Calculated properties

Within LC-ωPBE-D3(BJ)/SMD//B3LYP-D4, hydrolysis of the Zn–Te bond in the ZnTe cluster model Zn(OH)(H2O)2-TeH by H2O in aqueous solution (3 extra explicit H2O, pure water, hydrolysis reaction) (remark: this method missed its lab check; the vibrations don't confirm a saddle; includes the metal's uptake of water; the metal may hold too few waters) is found to have a Gibbs energy of the transition state relative to the separated reactants (Zn-Te breaks, 25 °C) of 43.9 kJ/mol.
Within PBE0-D3(BJ)/SMD//B3LYP-D4, the aqueous cleavage of the Hf-O bond of Hf(OH)3-OTi(OH)3 (a cluster model of doped or mixed HfO2) by acid hydrolysis with H3O⁺ (microsolvated by 3 additional H2O, c(etchant) = 1 mol/L, bond hydrolysis) (remark: this method missed its lab check; includes the metal's uptake of water; the metal may hold too few waters; forms with a further bridge, which can be much lower, were left out) is found to have a Gibbs energy of the transition state relative to the separated reactants (Hf-O breaks, 25 °C) of 12.1 kJ/mol.